Computed values

According to r2SCAN+rVV10, a t-ZrO<sub>2</sub> (101) slab in vacuum (P42/nmc, 5 cation layers) (reference cell for hkl: 3.6 × 3.6 × 5.2 Å, adsorbate loading per face: 1 HF per 45 Å²) (remark: not checked against measurements; sensitive to the arrangement of H) has a magnitude of the vacuum-level step across the film of 0.01 eV and an IE shift vs. bare film (from bulk E<sub>v</sub>, avg. of both faces) of 0.25 eV.
At the r2SCAN+rVV10 level, a t-Hf<sub>0.5</sub>Zr<sub>0.5</sub>O<sub>2</sub> (101) slab in vacuum (P42/nmc, 5 cation layers) (Miller indices referred to a 3.6 × 3.6 × 5.2 Å cell, alternating Hf and Zr planes, 1 HCl adsorbed per 45 Å² cell on each surface) (remark: not checked against measurements; sensitive to the arrangement of H) shows a magnitude of the vacuum-level step across the film of 0.01 eV and an IE shift vs. bare film (from bulk E<sub>v</sub>, avg. of both faces) of 0.50 eV.